When ordered Cd0.6Zn0.4S0.6Te0.4 (space group No. 119) is calculated with GGA-PBEsol, the ΔH_f is -0.53 eV/atom. When RbKCaH4 (space group No. 107) is calculated with DSH, the theoretical maximum gap around the Fermi energy is 6.133 eV and the theoretical energy separation between the highest filled and lowest empty states is 6.133 eV.